Crystal; Symmetry; Theory; Density of states within about 0.4 eV of the Fermi energy [states/eV per atom]
WPd4; I4/m; rMS-RPBEl; 0.686